A neutral oxygen interstitial defect (O_i) in Cs2PbPdCl6 (Fm-3m) (supercell of 40 atoms) was studied in HISS (remark: doubtful: the cells may be in different spin or electronic states, so their differences needn't come from the stated change), where its density of states within about 0.4 eV of the Fermi energy equals 0.111 states/eV per atom.

A neutral Pd-on-Zr antisite in MgZrPtPd (F-43m) (32-atom cell) was studied in r²SCAN+rVV10, where its density of states within about 0.4 eV of the Fermi energy equals 0.533 states/eV per atom.

Within hybrid DFT (HSE06), a sulfur dopant on an arsenic site (SAs) in LiRaAgAs2 (I-4m2) (site fraction 1/10) is found to have a density of states within about 0.4 eV of the Fermi energy of 0.171 states/eV per atom.

Within hybrid DFT (HSE06), neutral antisite tin on the platinum sublattice (SnPt) in Hf6PtSn (Pm-3) (supercell of 32 atoms) is found to have a density of states within about 0.4 eV of the Fermi energy of 0.597 states/eV per atom.

Within DFT (LDA), a neutral lanthanum vacancy defect (VLa) in La2Pd2Bi (P4/mbm) (supercell of 30 atoms) is found to have a density of states within about 0.4 eV of the Fermi energy of 0.626 states/eV per atom.

Y2GaAu (Amm2) was studied in hybrid DFT (HSE06), where its density of states within about 0.4 eV of the Fermi energy equals 0.518 states/eV per atom.

Within DFT-PBEsol, neutral antisite germanium on the tin sublattice (GeSn) (next to 3 C and 1 Ge) in Sn2Si6C5Ge3 (Pm) (supercell of 32 atoms) is found to have a density of states within about 0.4 eV of the Fermi energy of 0.187 states/eV per atom.

Within DFT (r2SCAN), a magnesium dopant on a sodium site (MgNa) (next to 8 Na) in ordered Na0.625Li0.375 (Im-3m) (site fraction 1/20) is found to have a density of states within about 0.4 eV of the Fermi energy of 0.487 states/eV per atom.

Within MS-PBEl, NiAl7 (Fm-3m) is found to have a density of states within about 0.4 eV of the Fermi energy of 0.408 states/eV per atom.

A copper dopant on an iron site (CuFe) in W2FeB2 (P4/mbm) (site fraction 1/6) was studied in MS-PBEl, where its density of states within about 0.4 eV of the Fermi energy equals 0.418 states/eV per atom, its spin polarisation of the electronic states near the Fermi level equals -9.55 %, its net spin magnetization integrated over the cell equals 9.663 μB and its highest spin moment of any atom equals 1.786 μB.

Within hybrid DFT (HSE06), Ni4AlGe (Pmc2_1) is found to have a density of states within about 0.4 eV of the Fermi energy of 0.292 states/eV per atom.

Within HISS, a niobium dopant on a zirconium site (NbZr) in Ca3ZrPd4 (P4/mmm) (site fraction 1/4) is found to have a density of states within about 0.4 eV of the Fermi energy of 0.354 states/eV per atom.

Hf3VS2Se6 (Cm) was studied in r²SCAN+D3(BJ)-ATM, where its density of states within about 0.4 eV of the Fermi energy equals 0.273 states/eV per atom, its spin polarisation of the electronic states near the Fermi level equals 61.47 % and its highest spin moment of any atom equals 1.297 μB.

A bismuth dopant on a phosphorus site (BiP) in Rh3P2 (C222) (site fraction 1/12) was studied in DFT-PBEsol (remark: doubtful: it relaxed to a cell whose proportions differ from the given one's by over 8%), where its density of states within about 0.4 eV of the Fermi energy equals 0.423 states/eV per atom.

Within DFT (r2SCAN), neutral antisite platinum on the bismuth sublattice (PtBi) in PtBiSb (P2_13) (supercell of 24 atoms) is found to have a density of states within about 0.4 eV of the Fermi energy of 0.308 states/eV per atom.

ZrTe2 (C2/m) was studied in r²SCAN+D3(BJ), where its density of states within about 0.4 eV of the Fermi energy equals 0.243 states/eV per atom.

Within DFT (LDA), a phosphorus dopant on a selenium site (PSe) (site 2 of 2) in Zr3S3Se2Te (P3m1) (doped with 25% phosphorus) is found to have a density of states within about 0.4 eV of the Fermi energy of 0.249 states/eV per atom.

An arsenic dopant on a phosphorus site (AsP) in LiEuPSe4 (Ama2) (doped with 16.7% arsenic) was studied in HISS, where its density of states within about 0.4 eV of the Fermi energy equals 0.000 states/eV per atom, its net spin magnetization integrated over the cell equals 42 μB and its highest spin moment of any atom equals 6.963 μB.

HfSi2 (C2/c) was studied in DFT (LDA), where its density of states within about 0.4 eV of the Fermi energy equals 0.269 states/eV per atom.

Within DFT (r2SCAN), a neutral tungsten vacancy defect (Va_W) (site 2 of 3) in W3VS5Se3 (P3m1) (supercell of 36 atoms) is found to have a density of states within about 0.4 eV of the Fermi energy of 0.134 states/eV per atom, a spin polarisation of the electronic states near the Fermi level of -25.88 %, a net spin magnetization integrated over the cell of 2.961 μB and a highest spin moment of any atom of 0.979 μB.

Within DFT-PBEsol, a lead dopant on an aluminum site (PbAl) in TaIrAl2 (P4/mmm) (site fraction 1/16) is found to have a density of states within about 0.4 eV of the Fermi energy of 0.300 states/eV per atom.

Si8C7Ge (Pmm2) was studied in DFT (r2SCAN), where its density of states within about 0.4 eV of the Fermi energy equals 0.061 states/eV per atom.

Within DFT (LDA), Ag3Ga2Al6 (R-3m) (remark: doubtful) is found to have a density of states within about 0.4 eV of the Fermi energy of 0.337 states/eV per atom.

Within hybrid DFT (HSE06), Ru10CuRh5Pt4 (Pm) (closely spaced impurity pair) is found to have a density of states within about 0.4 eV of the Fermi energy of 0.872 states/eV per atom.